[TPSS] tetragonal MnFeIr3Ni3 (P-4m2): total magnetic moment per atom = 0.80 Bohr magnetons per atom
[PET-OMat-S (machine-learned potential)] Hf2Zr2C3N (R-3m): single-crystal elastic constant C44 = 170.4 GPa, Poisson's ratio from the Hill-averaged bulk and shear moduli = 0.209, longitudinal wave speed cL in a polycrystal = 6.824 km s⁻¹, vt (polycrystal) = 4.140 km s⁻¹, elastic Debye temperature θD = 585.2 K
[HSE06@PBE] monoclinic AlGaHfMoO8 (Cm), +1.2% biaxial strain in the (010) plane: theoretical band gap = 3.49 eV
[r2SCAN] orthorhombic CuAuSn8 (C222) (remark: doubtful): electronic DOS in a window of about ±0.2 eV centered on the Fermi energy = 0.415 states/eV per atom